First-principles data

- MgGa$_{2}$GeN$_{4}$ (space group I$\bar{4}$2m), point defect V$_{Ga}$: r2SCAN with HSE06 band edges unpaired electron count at charge -2 1, unpaired electron count at charge -3 0.00
- wadsleyite (magnesium orthosilicate) (space group Imma), point defect V$_{Mg}$, on the 4a site, fractional coordinates 0, 0, 0: r2SCAN with HSE06 band edges (remark: further charges may be stable) unpaired electron count at charge -1 1, unpaired electron count at charge -2 0.00
- PtN2S2 (space group C2/m), S vacancy: r2SCAN+rVV10 with HSE06 band edges unpaired electron count at charge +1 1, unpaired electron count at charge 0 0.00, unpaired electron count at charge -1 1, unpaired electron count at charge -2 2
- rhombohedral barium titanate, point defect Cu$_{i}$: r2SCAN with HSE06 band edges (remark: further charges may be stable) unpaired electron count at charge +3 0.00, unpaired electron count at charge +2 1, unpaired electron count at charge +1 0.00